Compound	Symmetry	System	Functional	Remark	Result
Ga3Al2N3As2	C2, monoclinic	+3% biaxial strain in the (001) plane, other dimensions held	GGA-PBEsol	doubtful	hole effective mass (harmonic mean over directions) 0.210 m_0
C6H6BrN	P21/m, monoclinic	at 3 GPa	HSE06+D3(BJ)	doubtful	hole effective mass (harmonic mean over directions) 3.034 m_0
TePCl	P3m1, trigonal	on the lattice of TeAsCl	r²SCAN+D3(BJ)	-	calculated bandgap energy 0.97 eV
Nb3ZrSi2	Fmm2, orthorhombic	+2% biaxial strain in the (010) plane, other dimensions held	GGA-PBEsol	-	calculated bandgap energy 0.00 eV